| Compound | Space group | System | Theory | Remark | Result |
|---|---|---|---|---|---|
| wurtzite BeO | - | B_Be, total magnetization (μB): 1 for q = -2, 0 for q = -3, metastable minimum for q = -3 | DD-r²SCAN | it has rearranged away from the named sites; one charge is never the lowest (negative U) | transition level ε(2-/3-) measured from the VBM 9.61 eV; transition level ε(2-/3-) measured down from the CBM 2.10 eV |
| rhombohedral TiBaO3 | - | Sb_Ti | HSE06 | the host's gap is unsure; this method missed its lab check | transition level ε(+/0) measured from the VBM 3.49 eV; transition level ε(+/0) measured down from the CBM 0.66 eV |
| zinc-blende ZnS | F-43m | interstitial Al | HSE06 | a lower state may be missing; the guest may have taken a host atom's site; the host's gap may be too narrow; this method missed its lab check | transition level ε(+/-) measured from the VBM 3.24 eV; transition level ε(+/-) measured down from the CBM 0.13 eV |
| monoclinic HfO2 | P21/c | S_O-Zr_Hf associate, global-minimum configuration found for each charge state | DD-r²SCAN | its two charges lie on unlike sites or axes; not checked against measurements | transition level ε(0/-) measured from the VBM 5.83 eV; shift per unit pressure of the (0/-1) defect level measured from the valence band edge, E_T − E_V 24 meV/GPa; ∂(E_CBM − ε(0/-1))/∂P -16 meV/GPa |